Computed values

compound & symmetry & case & theory & remark & result \\
\hline
Ta$_2$NbN$_3$ & P6$_3$/mmc, no. 194 & neutral Nb vacancy, supercell of 48 atoms & r2SCAN meta-GGA & - & N(E) within ~0.4 eV of E$_F$ 0.289 states/eV per atom \\
HfSnO$_4$ & P2/c, no. 13 & - & HSE06 hybrid DFT & - & volume per atom 12.1 Å³ per atom \\
Ta2Ru & I4/mmm & (001) surface, 4.8 Å film & HSE06 hybrid DFT & doubtful: it includes the strain energy of another functional's geometry & γ$_{surf}$ 3.87 J/m^2 \\
PdBr$_3$ & C2/m, no. 12 & two-dimensional structure, 2L & PBEsol+DMFT & - & maximum PM-phase persistent d-shell moment 0.258 Bohr magnetons; largest instantaneous d-shell magnetic moment 1.014 Bohr magnetons; m*/m$_{band}$ 1.297 \\
PtAl$_4$Ge & P4/mmm, no. 123 & (101) facet, 10.3 Å thick & HISS+SOC & doubtful: it includes the strain energy of another functional's geometry & γ$_{surf}$ 1.00 J/m^2 \\
ScRhCu$_4$ & F-43m, no. 216 & neutral Sc-on-Cu antisite defect, supercell of 24 atoms & r2SCAN meta-GGA & - & N(E) within ~0.4 eV of E$_F$ 0.544 states/eV per atom \\
Ti$_2$CrCo & Fm-3m, no. 225 & (110) facet, 4.2 Å thick & r2SCAN meta-GGA & doubtful & work function Φ 4.32 eV \\
Ca2BiAs & P4/mmm & - & DFT-LDA & - & N(E) within ~0.4 eV of E$_F$ 0.435 states/eV per atom \\
Hf2RuRh & Fm-3m & Ag substituting for Rh, 1 in 8 & HSE06 hybrid DFT & - & N(E) within ~0.4 eV of E$_F$ 0.552 states/eV per atom \\
CrCdO$_6$I & P312, no. 149 & - & r2SCAN meta-GGA & not the ground state & volume per atom 12.1 Å³ per atom \\
Mn$_2$Ag$_2$AlS$_6$ & C2/m, no. 12 & (010) facet, 10.1 Å thick & HSE06 hybrid DFT & doubtful: it includes the strain energy of another functional's geometry & γ$_{surf}$ 0.26 J/m^2 \\
V5RuFe4 & P4/mmm & (110) surface, 8.1 Å film & DFT (PBEsol) & - & γ$_{surf}$ 2.67 J/m^2 \\
TiVO$_3$ & R32, no. 155 & neutral vanadium vacancy, supercell of 40 atoms & DFT (PBEsol) & doubtful: the moment doesn't fit the electron count, so bands are partly filled on this k-mesh & total magnetic moment per cell 1.446 Bohr magnetons; maximum site-projected spin moment 1.406 Bohr magnetons \\
ScV2 & I4/mmm & - & DFT (PBEsol) & - & Θ$_D$ (elastic) 432.3 K \\
LaAu$_5$Ga$_2$Sn & P4/mmm, no. 123 & neutral Au vacancy (8-fold site), pure-element reservoirs, 36-atom supercell & mBEEF & doubtful: it includes the strain energy of another functional's geometry & E$_{form}$ 0.71 eV \\
Sr$_2$Rh$_3$CuGa$_4$ & P-4m2, no. 115 & neutral Rh-on-Ga antisite defect (site 3 of 3), supercell of 30 atoms & r2SCAN meta-GGA & - & N(E) within ~0.4 eV of E$_F$ 0.520 states/eV per atom \\